Task: estimate the DFT (r2SCAN) result for Y₄Co₃Zn (space group Pmm2).
Answer: density of states within about 0.4 eV of the Fermi level 0.795 states/eV per atom, spin polarisation near the Fermi level -25.33 % and largest spin moment on one atom 1.580 μB

Task: estimate the hybrid DFT (HSE06) result for W₃CoB₃ (space group Cmcm).
Answer: density of states within about 0.4 eV of the Fermi level 0.310 states/eV per atom

Task: estimate the DFT (LDA) result for Cd substituting for In (site 3 of 3) in Ca2In8Ga (space group Cmmm) (1 in 24).
Answer: density of states within about 0.4 eV of the Fermi level 0.469 states/eV per atom

Task: estimate the BEEF-vdW result for a neutral oxygen interstitial defect (Oᵢ) in Zr₂ZnGa₃ (space group R3̄m) (24-atom cell).
Answer: density of states within about 0.4 eV of the Fermi level 0.438 states/eV per atom

Task: estimate the DFT (r2SCAN) result for V₂MoAl (space group Ama2).
Answer: density of states within about 0.4 eV of the Fermi level 1.070 states/eV per atom

Q: What does HSE03 give for a neutral titanium monovacancy (v_Ti) (site 3 of 3) in Ti₃V₂CN₄ (space group I4mm) (50-atom cell)?
A: The density of states within about 0.4 eV of the Fermi level is 0.393 states/eV per atom.

Task: estimate the vdW-DF result for a neutral phosphorus monovacancy (VP) in BaZn₃P₃ (space group Pm3̄n) (28-atom cell).
Answer: density of states within about 0.4 eV of the Fermi level 0.214 states/eV per atom

Task: estimate the vdW-DF2 result for BeCdSn₄Zn₂Te₈ (space group P1̄).
Answer: density of states within about 0.4 eV of the Fermi level 0.285 states/eV per atom

Task: estimate the DFT (r2SCAN) result for ordered SrMg₀.₅Zn₀.₅ (space group Fm3̄m).
Answer: density of states within about 0.4 eV of the Fermi level 0.772 states/eV per atom

Task: estimate the DFT (r2SCAN) result for cobalt-site gold (AuCo) (next to 5 Hf and 2 Zr) in ordered Hf₁.₅Zr₀.₅Co (space group Pmc2₁) (1 in 8).
Answer: density of states within about 0.4 eV of the Fermi level 0.654 states/eV per atom

Task: estimate the DFT (PBEsol) result for Hf₆CN₅ (space group P2/m).
Answer: density of states within about 0.4 eV of the Fermi level 0.260 states/eV per atom

Task: estimate the DFT (r2SCAN) result for Nb4Mo3Fe (space group Pmmm).
Answer: density of states within about 0.4 eV of the Fermi level 0.707 states/eV per atom, spin polarisation near the Fermi level 10.01 % and largest spin moment on one atom 1.870 μB

Task: estimate the hybrid DFT (HSE06) result for Ca₈As₅Se (space group I4̄).
Answer: density of states within about 0.4 eV of the Fermi level 0.423 states/eV per atom

Q: What does hybrid DFT (HSE06) give for a neutral B interstitial in MgGa12 (space group Im-3) (52-atom cell)?
A: The density of states within about 0.4 eV of the Fermi level is 0.347 states/eV per atom.

Task: estimate the hybrid DFT (HSE06) result for Zr₂RhPt₃Si₄ (space group P4̄m2).
Answer: density of states within about 0.4 eV of the Fermi level 0.163 states/eV per atom

Q: What does DFT (r2SCAN) give for Au₇Zn (space group Fm3̄m)?
A: The density of states within about 0.4 eV of the Fermi level is 0.296 states/eV per atom.